Computed values

GaAs(110) (clean surface), N atom (in C2H6N; bonded to 2 C, and to Ga of the surface) of the adsorbed product of the step Ti(NMe2)4 → Ti(NMe2)3* + NMe2*, adsorption density 0.74 nm⁻²; PBEsol ΔSCF on r²SCAN+rVV10 geometries (remark: not checked against measurements; the product may have lower forms); core-level N 1s binding-energy shift (relative to N bonded to 2 C and Ti in gaseous Ti(NMe2)4): -0.60 eV
AlSb [F-43m], Re on Al's site; r²SCAN+rVV10 with HSE06 band edges (remark: spin-orbit coupling matters here, and is left out; less sure for a partly filled d or f shell; a charge may not be stable); transition level above valence band (+2/+1): 0.06 eV; transition level below conduction band (+2/+1): 1.70 eV
SiO2(101) (α-cristobalite, 4.9 single silanols/nm²), reaction O-SiH2(NEt2)* + N2H4 → O-SiH2(NHNH2)* + HNEt2 (co-reactant's ligand exchange; following O-H* + SiH2(NEt2)2 → O-SiH2(NEt2)* + HNEt2; the grafted Si is bonded to one O of the surface), periodic cell with a 1.63 nm² cross section; HSE06-D3(BJ)//r²SCAN+rVV10 with a CCSD(T) cluster correction (remark: r2SCAN+rVV10 missed its lab check on barriers; a higher saddle may lie on the way; the by-product is still bonded); reverse barrier (from the adsorbed products): 0.09 eV
4H-SiC, point defect Au_{Si}, 4H polytype, charge -2, spin 1/2, on the hexagonal site of Si, about Cs symmetry, nucleus: Au with 4 C at 2.14 to 2.17 Å, part of the defect and with the most spin; PBEsol on HSE06 geometries (remark: transition-metal guests' couplings missed their lab check; the orbital term is left out, and may be large); isotropic ¹⁹⁷Au hyperfine coupling a: -29.9 MHz; axial ¹⁹⁷Au hyperfine coupling b (A∥ = a + 2b): 18.9 MHz
GeCl4 + CH3CH2OH → GeCl3OCH2CH3 + HCl (gas-phase protonolysis); r²SCAN-D4//ωB97X-D3(BJ); reaction enthalpy at 298 K: 12.6 kJ/mol
cubic diamond (C), point defect Re_{C}, overall spin moment 1 μB when the defect charge is 0, 0 μB when it is -1; hybrid DFT (HSE06); transition level above valence band (0/-1): 3.23 eV; transition level below conduction band (0/-1): 2.07 eV
AlN, Va_{N}-Sc_{Al} pair, charge 0, spin 1/2, about Cs symmetry, nucleus: Sc with 4 N at 2.08 to 2.88 Å, part of the defect and with the most spin; hybrid DFT (HSE06); net spin on the atom (in its Voronoi cell): 0.362 electrons; net s spin on the atom (in its PAW sphere): 0.006 electrons; net p spin on the atom (in its PAW sphere): 0.031 electrons; net d spin on the atom (in its PAW sphere): 0.234 electrons
conversion of adsorbed PtF6 and adsorbed silicon into adsorbed PtF5 and adsorbed SiF on Pt(111); optB88-vdW//rev-vdW-DF2 (remark: this method puts whole depositions too far uphill); reaction energy (each species adsorbed separately): -2.70 eV
uncovered (110) face of tungsten, surface W atom (bonded to 10 W, and to O and C of the adsorbate; 0.1 Å above the adsorbate-free surface's top heavy atom; one of 3 alike) beside the adsorbed product of the step Ni(CO)4 → Ni(CO)3* + CO*, adsorption density 0.88 nm⁻²; r²SCAN+rVV10 (remark: the product may have lower forms); shortest bond length W-W: 2.72 Å; longest bond length W-W: 3.18 Å; bond length W-O (to the adsorbate): 2.23 Å; bond length W-C (to the adsorbate): 2.30 Å
2H-MoS2 (space group P63/mmc) with Nb replacing 3.12% of the Mo atoms (5.8×10²⁰ cm⁻³), layered bulk, neutral dopants in a periodic supercell, undoped r2SCAN+rVV10 lattice parameters, without SOC; r²SCAN on r²SCAN+rVV10 geometries (remark: the same calculation in HSE06 missed its lab check); computed change in the band gap (undoped host with as many holes in jellium): 0.007 eV; optical effective mass (undoped host with as many holes in jellium): 0.848 m_e; unscreened plasma energy (undoped host with as many holes in jellium): 0.968 eV
In-Ga-Zn oxide (amorphous, 1:1:4 metal atomic ratio), Ga atom (bonded to 4 O; 3.17 Å from the defect) at an O vacancy (charge +2; the missing O was bonded to 1 In, 1 Ga and 2 Zn; nearest metals Zn at 2.6 Å, In at 2.6 Å, Ga at 2.7 Å, Zn at 2.8 Å and Ga at 3.2 Å); DFT (r2SCAN) (remark: such values missed their lab check; a learned potential made the glass); quadrupole coupling C_Q of ⁷¹Ga: 17.2 MHz; field-gradient asymmetry η: 0.38
BCl3 adsorbed on hydroxylated MgO(111) having 13.1 bridging OH/nm², associative (non-dissociative) adsorption at 1.09 nm⁻²; ωB97M-V//r²SCAN+rVV10 (remark: not checked against measurements; a bond of the surface opens); adsorption energy (negative if bound): -1.85 eV
the reaction RuF* + H* → Ru* + HF* on Al/Ru-terminated RuAl(110); rev-vdW-DF2 (remark: this method missed its lab check; the saddle is only one stage's, and another may be higher; DFT didn't follow the whole path); activation barrier from the separately adsorbed reactants: 1.67 eV
monoclinic HfO2 [P21/c], S on O's site next to W on Hf's site, charge -1, spin 3/2, on the O site with 3 Hf at a mean 2.08 Å, about C1 symmetry, nucleus: Hf with 7 O at 1.99 to 2.28 Å, 3.84 Å from the atom with the most spin; DD-PBE0 on HSE06 geometries; net spin on the atom (in its Voronoi cell): 0.028 electrons
monolayer ZrSSe on monolayer ZrSe2, Se-Zr-S from the bottom, in the stacking halfway between AbC AcB and AbC BaC, stacking order: bottom → top, anions: uppercase, in-plane lattices: strained to match; rev-vdW-DF2 (remark: not checked against measurements); electrostatic potential step (vacuum above minus below): 52.5 mV
In-Ga-Zn oxide (amorphous, 10:1:1 metal atomic ratio), Ga atom (neighbours O at 1.80, 1.83 and 1.87 Å; H at 1.64 Å; nearest metal Zn at 3.12 Å; 1.64 Å from the defect) at an O vacancy holding one H (charge +1; as H on metal; the missing O was bonded to 3 In and 1 Ga; nearest metals Ga at 1.9 Å, In at 2.3 Å, In at 2.5 Å, In at 2.8 Å and In at 3.5 Å); LAK ΔSCF on r²SCAN geometries (remark: not checked against measurements; a learned potential made the glass; without the cell's charged background, about 0.2 eV higher per unit of positive charge); core-level Ga 2p binding-energy shift (relative to its element's mean in the defect-free film): 0.32 eV
Zn4SeS3 [P-43m, No. 215], point defect Pd_{i}, alloy with an ordered atomic arrangement; DFT (r2SCAN) (remark: the spin is unsure; a lower state may be missing); unpaired electrons (charge +1): 1; unpaired electrons (charge 0): 0.0; local moment on the Pd atom (charge +1, in its PAW sphere): 0.54 μB
InGaZnO4 [P2/m], Al on Ga's site next to a vacancy of Ga, with its cations ordered, net spin 0 μB at charge -1 and 1 μB at charge -2, in a metastable form at charge -1; HISS (remark: one charge is never the lowest (negative U); this method missed its lab check); transition level above valence band (-1/-2): 1.80 eV; transition level below conduction band (-1/-2): 2.25 eV
amorphous In-Ga-Zn oxide (In:Ga:Zn = 3:2:1), O atom (bonded to 3 In and 1 Ga at 1.92 to 2.40 Å), defect-free, quenched sample 6; r²SCAN with semicore states (remark: such values missed their lab check; a learned potential made the glass); quadrupole coupling C_Q of ¹⁷O: 3.22 MHz
the reaction Al(N(CH3)2)3Cl* → Al(N(CH3)2)2Cl* + N(CH3)2* on Al-terminated Ni2Al3(10-11); RPBE//rev-vdW-DF2; activation barrier from the adsorbed reactant: 0.53 eV
monoclinic ZrO2, Va_{O}-Cl_{O} pair, charge +2, spin 1/2, on the O site with 3 Zr at a mean 2.09 Å and the O site with 3 Zr at a mean 2.09 Å, about C1 symmetry, nucleus: Cl with 4 Zr at 2.43 to 3.01 Å and 4 O at 2.70 to 2.77 Å, part of the defect, 3.88 Å from the atom with the most spin; hybrid DFT (HSE06); quadrupole coupling eQVzz/h of ³⁵Cl: 13.5 MHz; field-gradient asymmetry η: 0.46; net spin on the atom (in its Voronoi cell): 0.076 electrons; net s spin on the atom (in its PAW sphere): 0.004 electrons; net p spin on the atom (in its PAW sphere): 0.012 electrons; net d spin on the atom (in its PAW sphere): 0.008 electrons
bare Nb(110), ordered monolayer of the amine C4H11N (R-NH2 → RNH2*, R = butyl), 3.72 molecules per nm², 2 per cell; optB88-vdW on rev-vdW-DF2 geometries (remark: this kind of calculation missed its lab check; such changes were mostly too negative; noisy by about 0.05 eV); change in work function on coating: -2.35 eV
KTaO3 (perovskite, 8 f.u. cell, 4 Na in place of K), one quasi-random cell, stress-free, space group Pmmm, pseudocubic axes a ≤ b ≤ c, single domain at 0 K and fixed strain; DFT (PBEsol) (remark: the same calculation in r2SCAN+rVV10 missed its lab check; a very soft mode makes the permittivity uncertain along one axis; functionals give different space groups; the soft mode is very sensitive to the pseudopotentials); mean static permittivity: 620; static permittivity along a: 435; static permittivity along b: 810; static permittivity along c: 610
pre-reactive complex in the gas-phase reaction of Ta(CH3)3Cl2 with CH3C(O)OH forming Ta(CH3C(O)O)(CH3)2Cl2 and CH4, calculated as a singlet; ωB97X-D3(BJ); entropy at 298 K and 1 bar relative to the separated reactants: -169.6 J/(mol K); Cl-H distance (additional bond between the two reactants): 2.13 Å; Cl-H Mayer bond order (additional bond between the two reactants): 0.13; total Hirshfeld charge on the first reactant's atoms: -0.15 e